Compound	Space group	Method	B0 [GPa]
BPN2	Pmn21	r²SCAN	198